Calculated properties

## ZrIrCuAl (P-43m)
DFT-LDA results
mean atomic volume: 15.1 Å3/atom

## CrFe2Ni9 (P4/mmm)
DFT (PBEsol) results
mean atomic volume: 10.6 Å3/atom

## Ba2Mg4CoPt (Amm2), Amm2 order with 44% unlike pairs
DFT (PBEsol) results
mean atomic volume: 25.1 Å3/atom

## WAu5 (P-62m)
EAM (force field) results
mean atomic volume: 17.3 Å3/atom

## AgSc2AsSe2 (I-4m2)
WC results
mean atomic volume: 27.1 Å3/atom

## CdAl4Sb4S (R3m)
SevenNet-0 (machine-learned potential) results
mean atomic volume: 29.4 Å3/atom

## Fe2PtPdNi4 (P4/mmm)
MACE-MPA-0 (machine-learned potential) results
mean atomic volume: 12.5 Å3/atom

## Sc2TaC2 (C2/c), -1% biaxial strain in the (001) plane
r2SCAN+SOC results
mean atomic volume: 14.3 Å3/atom